{"formula": "In7PbO12", "sg": "P-1", "case": "far pair", "xc": "PBEsol", "remark": "doubtful", "energy of the pair relative to the two isolated defects [eV]": -0.126}
{"formula": "Fe8Pt7Sb", "sg": "I4/mmm, tetragonal", "case": "intermediate defect pair", "xc": "SevenNet-l3i5 (machine-learned potential)", "energy of the pair relative to the two isolated defects [eV]": -0.496}
{"formula": "Ga2Al9InP6Sb6", "sg": "P1, triclinic", "case": "intermediate defect pair", "xc": "r²SCAN", "remark": "doubtful: the reference from which the result counts may be unsound", "energy of the pair relative to the two isolated defects [eV]": 0.102}
{"formula": "Mg6La3Zn3AsP8", "sg": "P-62m, hexagonal", "case": "intermediate defect pair", "xc": "r²SCAN", "energy of the pair relative to the two isolated defects [eV]": -0.002}
{"formula": "AgPd11Cu4B2", "sg": "P4/mmm, tetragonal", "case": "intermediate defect pair", "xc": "r²SCAN+rVV10", "remark": "doubtful", "energy of the pair relative to the two isolated defects [eV]": 0.172}
{"formula": "In4Al7GeAs10Sb2", "sg": "P3m1, trigonal", "case": "intermediate defect pair", "xc": "r²SCAN", "remark": "doubtful: the reference from which the result counts may be unsound", "energy of the pair relative to the two isolated defects [eV]": -0.052}
{"formula": "Mg3Al2Cd16Te21", "sg": "Cm", "case": "far pair", "xc": "mBEEF", "remark": "doubtful: it includes the strain energy of another functional's geometry", "energy of the pair relative to the two isolated defects [eV]": 0.200}
{"formula": "Ti11SbAl4C8", "sg": "P-6m2, hexagonal", "case": "intermediate defect pair", "xc": "r²SCAN+SOC", "remark": "doubtful: it includes the strain energy of another functional's geometry", "energy of the pair relative to the two isolated defects [eV]": 0.234}
{"formula": "Hf3Zr13W2P18", "sg": "C2, monoclinic", "case": "near configuration", "xc": "PET-OMat-S (machine-learned potential)", "energy of the pair relative to the two isolated defects [eV]": 0.180}
{"formula": "MnCd7As16", "sg": "C2, monoclinic", "case": "two widely spaced dopants", "xc": "PET-OMat-S (machine-learned potential)", "energy of the pair relative to the two isolated defects [eV]": -0.016}
{"formula": "Y6Pd3In22Sn2", "sg": "P2, monoclinic", "case": "intermediate defect pair", "xc": "r²SCAN+SOC", "remark": "doubtful: it includes the strain energy of another functional's geometry", "energy of the pair relative to the two isolated defects [eV]": 0.267}
{"formula": "ReSi5N8", "sg": "P1, triclinic", "case": "intermediate defect pair", "xc": "r²SCAN+rVV10", "remark": "doubtful: the reference from which the result counts may be unsound", "energy of the pair relative to the two isolated defects [eV]": -0.890}
{"formula": "Mg3Ti5BiO15", "sg": "P1", "case": "far pair", "xc": "r²SCAN", "energy of the pair relative to the two isolated defects [eV]": -0.737}
{"formula": "Cr7Ge", "sg": "Im-3m, cubic", "case": "two widely spaced dopants", "xc": "MACE-MPA-0 (machine-learned potential)", "energy of the pair relative to the two isolated defects [eV]": 0.623}
{"formula": "Ag7HgAl4", "sg": "C2/m, monoclinic", "case": "two widely spaced dopants", "xc": "MACE-MPA-0 (machine-learned potential)", "energy of the pair relative to the two isolated defects [eV]": 0.006}
{"formula": "Zn2Si33C35", "sg": "P1, triclinic", "case": "intermediate defect pair", "xc": "HSE06", "remark": "doubtful: it includes the strain energy of another functional's geometry", "energy of the pair relative to the two isolated defects [eV]": -0.099}